crystal  symmetry  case  method  result
InAl3P2As2  No. 160  (0001)-plane biaxial strain: -1%  r2SCAN  cell length a 3.979 Å; lattice parameter c 39.59 Å; calculated density 3.740 g/cm³; ⟨dNN⟩ 2.407 Å; distance from phosphorus to the closest atom in its first coordination shell 2.353 Å; longest P bond length in the first coordination shell 2.495 Å
HfTiSe4  P2/m  -  r²SCAN+D3(BJ)  cell length a 6.113 Å; b lattice parameter 3.653 Å; lattice parameter c 6.327 Å; calculated density 6.372 g/cm³; ⟨dNN⟩ 2.585 Å; β angle of the conventional unit cell 90.04 °
magnesium lead sulfide Mg2Pb3S5  No. 166  -  r2SCAN  cell length a 3.979 Å; lattice parameter c 50.20 Å; calculated density 6.011 g/cm³; ⟨dNN⟩ 2.811 Å; distance from sulfur to the closest atom in its first coordination shell 2.681 Å; longest S bond length in the first coordination shell 2.969 Å
InGa3P3Sb  No. 156  (11-20)-plane biaxial strain: -0.8%  r2SCAN  cell length a 4.028 Å; lattice parameter c 13.26 Å; calculated density 4.768 g/cm³; ⟨dNN⟩ 2.416 Å; distance from gallium to the closest atom in its first coordination shell 2.334 Å; longest Ga bond length in the first coordination shell 2.639 Å
intermetallic MoNi5  No. 123  -  r2SCAN  cell length a 2.534 Å; calculated density 9.484 g/cm³; ⟨dNN⟩ 2.468 Å; average distance between Mo and its 12 nearest neighbours 2.608 Å
cesium thallium bromide Cs4TlBr5  No. 79  (001)-plane biaxial strain: +1%  r2SCAN  cell length a 11.45 Å; lattice parameter c 7.233 Å; calculated density 3.974 g/cm³; ⟨dNN⟩ 3.460 Å; distance from cesium to the closest atom in its first coordination shell 3.615 Å; longest Cs bond length in the first coordination shell 3.769 Å
zirconium nitride Zr3N2  No. 166  under 1.5 GPa pressure  r2SCAN  cell length a 3.256 Å; lattice parameter c 23.60 Å; calculated density 6.936 g/cm³; ⟨dNN⟩ 2.292 Å; distance from zirconium to the closest atom in its first coordination shell 2.286 Å; longest Zr bond length in the first coordination shell 2.300 Å
RbPBr6  No. 12  -  HSE06  cell length a 11.19 Å; b lattice parameter 8.035 Å; lattice parameter c 8.461 Å; calculated density 3.301 g/cm³; ⟨dNN⟩ 2.506 Å; β angle of the conventional unit cell 128.0 °